SrSi/Ge(111) Schottky contact
functional: r2SCAN
interface energy: -0.0639 J/m²

Ru2Si/AlP(110) Schottky contact
functional: r2SCAN
interface energy: 0.424 J/m²

HfSi2/AlGaSb2(001) Schottky contact
functional: r2SCAN
interface energy: 0.824 J/m²

Sn/In2AsP(110) Schottky contact
functional: r2SCAN
interface energy: 0.377 J/m²

K/InGaP2(001) Schottky contact
functional: r2SCAN
interface energy: -0.119 J/m²

ReSi/Si(001) Schottky contact
functional: r2SCAN
interface energy: 1.55 J/m²

TiAl on Ge(111)
functional: r2SCAN
interface energy: 0.257 J/m²

Re/SiGe(001) Schottky contact
functional: r2SCAN
interface energy: 1.24 J/m²

HfB2/BeTe(110) Schottky contact
functional: r2SCAN
interface energy: 1.95 J/m²

Tb on SiGe(110)
functional: r2SCAN
interface energy: -2.44 J/m²

Eu/Ge(001) Schottky contact
functional: r2SCAN
interface energy: -1.93 J/m²

NbC on BeTe(001)
functional: r2SCAN
interface energy: 1.10 J/m²

Pd/Si(001) Schottky contact
functional: r2SCAN
interface energy: -3.88 J/m²

HfSi/Si(001) Schottky contact, with W segregated at the interface
functional: r2SCAN
interface energy: 1.67 J/m²

Rh2Ge/AlP(001) Schottky contact
functional: r2SCAN
interface energy: 0.675 J/m²

Ga/Si(111) Schottky contact
functional: r2SCAN
interface energy: 0.671 J/m²